Simulation summary

compound; symmetry; system; functional; result
monoclinic indium tantalate; -; (0 0 1) face, d_slab = 10.3 Å; DFT-LDA; E_vac − E_VBM 7.08 eV
Sc2Rh4Pt2B; I4/mmm; C substituting for B, 1 in 4; PET-OMat-S (machine-learned potential); energy of substitution 1.24 eV